First-principles data

hcp Mg (space group P6_3/mmc, No. 194) by PW91 (remark: doubtful) => Fermi-surface average of vF 9.498 10⁵ m/s
L12 Ag3Mg (space group Pm-3m) by DFT (PBEsol) => Fermi-surface average of vF 12.61 10⁵ m/s, directionally averaged bare plasma frequency 8.647 eV, ρ × λ (directional average) 8.595 10⁻¹⁶ Ω m²
InCuAu2 (space group P3m1, No. 156) by DFT (PBE) => Fermi-surface average of vF 9.720 10⁵ m/s
AuCu3-type YIn3 (space group Pm-3m), -4.5% biaxial strain in the (001) plane, other dimensions held by r2SCAN meta-GGA (remark: doubtful) => Fermi-surface average of vF 6.882 10⁵ m/s
ε-TiH2 (space group I4/mmm, No. 139) by r2SCAN meta-GGA (remark: doubtful) => Fermi-surface average of vF 2.570 10⁵ m/s
hcp Re (space group P6_3/mmc, No. 194), external pressure of 2.5 GPa by rev-vdW-DF2 (remark: doubtful) => Fermi-surface average of vF 5.084 10⁵ m/s
CsCl-type CuPd, biaxially strained by +3% in the (110) plane by DFT-LDA => Fermi-surface average of vF 3.840 10⁵ m/s
L12 Cu3Pd by DFT (PBEsol) (remark: doubtful) => Fermi-surface average of vF 6.178 10⁵ m/s